PBEsol, quasi-harmonic to first order gives UPt4Ge12 [Im-3] an orientationally averaged linear TEC α at T = 300 K (GGA-PBEsol) of 10.3 10⁻⁶/K, an average linear thermal expansion coefficient from 300 to 1000 K calculated with PBEsol of 10.9 10⁻⁶/K, an average Grüneisen parameter at 300 K (PBEsol) of 1.71 and an isochoric thermal pressure coefficient at 300 K calculated with the PBEsol functional of 3.72 MPa/K. r²SCAN+rVV10 gives Li3NbOCl5 [P2/m] a min. optical phonon freq. of 30 cm-1 and a highest phonon frequency at Γ with the non-analytical term correction of 776 cm-1. r²SCAN, Reuss's bound at 300 K gives CaAgSb [P6_3mc] a Reuss bulk modulus K_R at 300 K (r2SCAN) of 47.2 GPa. G₀W₀@r²SCAN (with r²SCAN's spin-orbit coupling added) predicts that Ge2SeBr2 [Pmn2_1] has a calculated spin-orbit-corrected G0W0 minimum direct gap of 2.08 eV and a calculated difference between the direct and fundamental band gaps (G0W0+SOC) of 0.43 eV. DFT (r2SCAN) gives ordered W0.5Mo0.5Te1.5Se0.5 [Pm] a CBM effective mass of 0.79 m0. DFT (r2SCAN) gives CdInBr3 [Pm-3m] a ΔH_f of -0.86 eV/atom. DFT (r2SCAN) predicts that Ca2AuPb [P4/mmm] has a V/N of 26.4 Å³/atom. a learned potential, at 300 K with vibrations, on a structure that the potential relaxed and DFT didn't predicts that Ho2AlGe2 [P4/mbm] has a volume at 300 K from a machine-learned potential including vibrational effects of 20.67 Å³/atom. PBEsol, from the optical spectrum gives Ac2AsTe [P63/mmc] (wavelength: 633, thickness: 200) a Drude plasma energy ħω_p of 3.10 eV. r²SCAN+rVV10 predicts that TlFeS2 [C2/m] has a DOS effective mass of electrons m_de of 4.57 m0, a smallest principal value of the conduction-band effective mass tensor of 2.42 m0, a maximum directional electron effective mass of 4.05 m0, a vertical energy gap from the conduction band edge to the next band up of 0.12 eV, a density of states effective mass of holes m_dh of 3.03 m0 and a lowest hole effective mass in any crystal direction of 1.06 m0. r²SCAN+rVV10 predicts that Cs2Rb2PtH4 [I4/mmm] has a ρ_calc of 4.48 g/cm3, a signed distance to the hull of all other phases (positive above) of 48 meV atom⁻¹ and an E_coh of 2.40 eV/atom. DFT-PBE gives Li2Hg2In [I4mm] a ΔH_f of -0.30 eV/atom.